Computed values

HfO2 in Pca21, Au migration by the interstitial mechanism, path: the lowest for long-range travel along one line, charge +3
functional: DFT-r2SCAN
remark: a rival form or path lies close; not checked against measurements
lowest principal value of the saddle's elastic dipole less the ground state's orientation average (positive if it expands the crystal): -16.9 eV
middle principal value of the saddle's elastic dipole less the ground state's orientation average (positive if it expands the crystal): -0.3 eV
highest principal value of the saddle's elastic dipole less the ground state's orientation average (positive if it expands the crystal): 19.4 eV

hexagonal GaN, V_Ga-mediated Mg_Ga diffusion, path: the lowest for long-range travel within one plane, charge -4
functional: DFT-r2SCAN
remark: the pair may not be bound; a rival form or path lies close; not checked against measurements
lowest principal value of the saddle's elastic dipole less the ground state's orientation average (positive if it expands the crystal): -11.5 eV
middle principal value of the saddle's elastic dipole less the ground state's orientation average (positive if it expands the crystal): -2.9 eV
highest principal value of the saddle's elastic dipole less the ground state's orientation average (positive if it expands the crystal): 5.5 eV

wurtzite ZnO in P63mc, Na migration by the vacancy mechanism, path: the lowest for long-range travel within one plane, on Zn's site, paired with a vacancy of Zn, charge -3
functional: DFT-PBEsol
remark: the pair may not be bound; a rival form or path lies close; not checked against measurements
lowest principal value of the saddle's elastic dipole less the ground state's orientation average (positive if it expands the crystal): -9.3 eV
middle principal value of the saddle's elastic dipole less the ground state's orientation average (positive if it expands the crystal): -3.0 eV
highest principal value of the saddle's elastic dipole less the ground state's orientation average (positive if it expands the crystal): -0.5 eV

bixbyite In2O3, V_O-mediated F_O diffusion, path: the lowest for long-range travel, charge +3
functional: DFT-HSE06
remark: the pair may not be bound; a rival form or path lies close; not checked against measurements
lowest principal value of the saddle's elastic dipole less the ground state's orientation average (positive if it expands the crystal): -1.6 eV
middle principal value of the saddle's elastic dipole less the ground state's orientation average (positive if it expands the crystal): 5.8 eV
highest principal value of the saddle's elastic dipole less the ground state's orientation average (positive if it expands the crystal): 7.0 eV

wurtzite BeO, V_O-mediated C_O diffusion, path: the lowest for long-range travel within one plane, charge 0
functional: DFT-PBEsol
remark: a rival form or path lies close; not checked against measurements
lowest principal value of the saddle's elastic dipole less the ground state's orientation average (positive if it expands the crystal): -5.4 eV
middle principal value of the saddle's elastic dipole less the ground state's orientation average (positive if it expands the crystal): 8.3 eV
highest principal value of the saddle's elastic dipole less the ground state's orientation average (positive if it expands the crystal): 13.0 eV

baddeleyite (ZrO2), Ru_i diffusion, path: the lowest for long-range travel along one line, charge +4
functional: DFT-PBEsol
remark: a rival form or path lies close; the supercell may bias an open shell's anisotropy; not checked against measurements
lowest principal value of the saddle's elastic dipole less the ground state's orientation average (positive if it expands the crystal): 1.8 eV
middle principal value of the saddle's elastic dipole less the ground state's orientation average (positive if it expands the crystal): 11.9 eV
highest principal value of the saddle's elastic dipole less the ground state's orientation average (positive if it expands the crystal): 16.1 eV

beta-Si3N4 in P63/m, La migration by the interstitial mechanism, path: the lowest for long-range travel along one line, charge +3
functional: DFT-HSE06
remark: not checked against measurements
lowest principal value of the saddle's elastic dipole less the ground state's orientation average (positive if it expands the crystal): -2.5 eV
middle principal value of the saddle's elastic dipole less the ground state's orientation average (positive if it expands the crystal): 0.6 eV
highest principal value of the saddle's elastic dipole less the ground state's orientation average (positive if it expands the crystal): 0.6 eV

alpha-quartz GeO2, F_i diffusion, path: the lowest for long-range travel along one line, charge -1
functional: DFT-PBEsol
remark: a rival form or path lies close; not checked against measurements
lowest principal value of the saddle's elastic dipole less the ground state's orientation average (positive if it expands the crystal): -3.3 eV
middle principal value of the saddle's elastic dipole less the ground state's orientation average (positive if it expands the crystal): -3.3 eV
highest principal value of the saddle's elastic dipole less the ground state's orientation average (positive if it expands the crystal): 0.1 eV

orthorhombic NiSi in Pnma, #62, V_Si-mediated Ge_Si diffusion, path: the lowest for long-range travel along one line
functional: RPBE
remark: a rival form or path lies close; not checked against measurements
lowest principal value of the saddle's elastic dipole less the ground state's orientation average (positive if it expands the crystal): 1.9 eV
middle principal value of the saddle's elastic dipole less the ground state's orientation average (positive if it expands the crystal): 5.0 eV
highest principal value of the saddle's elastic dipole less the ground state's orientation average (positive if it expands the crystal): 8.4 eV

hcp Ru, V_Ru-mediated W_Ru diffusion, path: the lowest for long-range travel
functional: DFT-PBEsol
remark: a rival form or path lies close; this method missed its lab check
lowest principal value of the saddle's elastic dipole less the ground state's orientation average (positive if it expands the crystal): 0.7 eV
middle principal value of the saddle's elastic dipole less the ground state's orientation average (positive if it expands the crystal): 6.7 eV
highest principal value of the saddle's elastic dipole less the ground state's orientation average (positive if it expands the crystal): 10.6 eV

α-quartz SiO2 in P3221, #154, Fe_i diffusion, path: the lowest for long-range travel along one line, charge +1
functional: DFT-PBEsol
remark: the supercell may bias an open shell's anisotropy; not checked against measurements
lowest principal value of the saddle's elastic dipole less the ground state's orientation average (positive if it expands the crystal): -2.8 eV
middle principal value of the saddle's elastic dipole less the ground state's orientation average (positive if it expands the crystal): -0.9 eV
highest principal value of the saddle's elastic dipole less the ground state's orientation average (positive if it expands the crystal): 1.1 eV

A-La2O3, N_i diffusion, path: the lowest for long-range travel within one plane, charge -3
functional: DFT-HSE06
remark: not checked against measurements
lowest principal value of the saddle's elastic dipole less the ground state's orientation average (positive if it expands the crystal): 3.8 eV
middle principal value of the saddle's elastic dipole less the ground state's orientation average (positive if it expands the crystal): 11.9 eV
highest principal value of the saddle's elastic dipole less the ground state's orientation average (positive if it expands the crystal): 19.1 eV

tetragonal rutile SnO2, V_O-mediated F_O diffusion, path: the lowest for long-range travel, charge +3
functional: DFT-PBEsol
remark: the pair may not be bound; a rival form or path lies close; not checked against measurements
lowest principal value of the saddle's elastic dipole less the ground state's orientation average (positive if it expands the crystal): -4.0 eV
middle principal value of the saddle's elastic dipole less the ground state's orientation average (positive if it expands the crystal): 0.2 eV
highest principal value of the saddle's elastic dipole less the ground state's orientation average (positive if it expands the crystal): 2.9 eV

4H-SiC, V_Si-mediated As_Si diffusion, path: the lowest for long-range travel, charge +1
functional: DFT-PBEsol
remark: a change of spin could lower the barrier; a rival form or path lies close; not checked against measurements
lowest principal value of the saddle's elastic dipole less the ground state's orientation average (positive if it expands the crystal): -6.5 eV
middle principal value of the saddle's elastic dipole less the ground state's orientation average (positive if it expands the crystal): 20.8 eV
highest principal value of the saddle's elastic dipole less the ground state's orientation average (positive if it expands the crystal): 24.8 eV

diamond cubic Si in Fd-3m, Ti migration by the interstitial mechanism, path: the lowest for long-range travel, charge +1
functional: DFT-HSE06
remark: the same calculation in r2SCAN missed its lab check
lowest principal value of the saddle's elastic dipole less the ground state's orientation average (positive if it expands the crystal): 0.5 eV
middle principal value of the saddle's elastic dipole less the ground state's orientation average (positive if it expands the crystal): 6.2 eV
highest principal value of the saddle's elastic dipole less the ground state's orientation average (positive if it expands the crystal): 9.4 eV

anatase TiO2 in I41/amd, Al migration by the interstitial mechanism, path: the lowest for long-range travel, charge +3
functional: DFT-PBEsol
remark: not checked against measurements
lowest principal value of the saddle's elastic dipole less the ground state's orientation average (positive if it expands the crystal): -4.1 eV
middle principal value of the saddle's elastic dipole less the ground state's orientation average (positive if it expands the crystal): -1.1 eV
highest principal value of the saddle's elastic dipole less the ground state's orientation average (positive if it expands the crystal): 4.8 eV

Au in Fm-3m, Cu migration by the vacancy mechanism, path: the lowest for long-range travel, on Au's site, paired with a vacancy of Au
functional: DFT-r2SCAN
remark: a rival form or path lies close; the same calculation in PBEsol missed its lab check
lowest principal value of the saddle's elastic dipole less the ground state's orientation average (positive if it expands the crystal): 1.3 eV
middle principal value of the saddle's elastic dipole less the ground state's orientation average (positive if it expands the crystal): 2.1 eV
highest principal value of the saddle's elastic dipole less the ground state's orientation average (positive if it expands the crystal): 4.9 eV

alpha-Al2O3, Ag_i diffusion, path: the lowest for long-range travel within one plane, charge +1
functional: DFT-r2SCAN
remark: a rival form or path lies close; not checked against measurements
lowest principal value of the saddle's elastic dipole less the ground state's orientation average (positive if it expands the crystal): -7.2 eV
middle principal value of the saddle's elastic dipole less the ground state's orientation average (positive if it expands the crystal): -2.8 eV
highest principal value of the saddle's elastic dipole less the ground state's orientation average (positive if it expands the crystal): 9.5 eV

hcp Co in P63/mmc, Ge migration by the vacancy mechanism, path: the lowest for long-range travel, on Co's site, paired with a vacancy of Co
functional: DFT-PBEsol
remark: a rival form or path lies close; the same calculation in RPBE missed its lab check
lowest principal value of the saddle's elastic dipole less the ground state's orientation average (positive if it expands the crystal): -2.3 eV
middle principal value of the saddle's elastic dipole less the ground state's orientation average (positive if it expands the crystal): 2.5 eV
highest principal value of the saddle's elastic dipole less the ground state's orientation average (positive if it expands the crystal): 6.9 eV

bcc W, V_W-mediated Cu_W diffusion, path: the lowest for long-range travel
functional: DFT-PBEsol
remark: this method missed its lab check
lowest principal value of the saddle's elastic dipole less the ground state's orientation average (positive if it expands the crystal): -5.0 eV
middle principal value of the saddle's elastic dipole less the ground state's orientation average (positive if it expands the crystal): 2.4 eV
highest principal value of the saddle's elastic dipole less the ground state's orientation average (positive if it expands the crystal): 2.9 eV

ordered Hf0.5Zr0.5O2 in Pc, #7, Ti_i diffusion, an ordered alloy, path: the lowest for long-range travel along one line, charge +2
functional: DFT-PBEsol
remark: depends on the cell's size; a change of spin could lower the barrier; a rival form or path lies close; the supercell may bias an open shell's anisotropy; not checked against measurements
lowest principal value of the saddle's elastic dipole less the ground state's orientation average (positive if it expands the crystal): -11.5 eV
middle principal value of the saddle's elastic dipole less the ground state's orientation average (positive if it expands the crystal): -0.2 eV
highest principal value of the saddle's elastic dipole less the ground state's orientation average (positive if it expands the crystal): 21.6 eV

diamond (C), Li_i diffusion, path: the lowest for long-range travel, charge +1
functional: DFT-PBEsol
remark: the same calculation in r2SCAN missed its lab check
lowest principal value of the saddle's elastic dipole less the ground state's orientation average (positive if it expands the crystal): -8.6 eV
middle principal value of the saddle's elastic dipole less the ground state's orientation average (positive if it expands the crystal): 9.7 eV
highest principal value of the saddle's elastic dipole less the ground state's orientation average (positive if it expands the crystal): 9.7 eV

beta-Ga2O3, V_Ga-mediated Ti_Ga diffusion, path: the lowest for long-range travel along one line, charge -2
functional: DFT-PBEsol
remark: not checked against measurements
lowest principal value of the saddle's elastic dipole less the ground state's orientation average (positive if it expands the crystal): -5.0 eV
middle principal value of the saddle's elastic dipole less the ground state's orientation average (positive if it expands the crystal): 8.9 eV
highest principal value of the saddle's elastic dipole less the ground state's orientation average (positive if it expands the crystal): 11.5 eV

MgO in Fm-3m, Cu migration by the interstitial mechanism, path: the lowest for long-range travel, charge +1
functional: DFT-PBEsol
remark: not checked against measurements
lowest principal value of the saddle's elastic dipole less the ground state's orientation average (positive if it expands the crystal): -11.1 eV
middle principal value of the saddle's elastic dipole less the ground state's orientation average (positive if it expands the crystal): 2.5 eV
highest principal value of the saddle's elastic dipole less the ground state's orientation average (positive if it expands the crystal): 12.1 eV